DFT results

- gaseous RhCp(vtms)⁻, doublet, rearranged, anion of: (cyclopentadienyl)(vinyltrimethylsilane)rhodium: ωB97X-D3(BJ) Hirshfeld atomic charge of Rh 0.20 e, net Hirshfeld spin population at the Rh site 0.81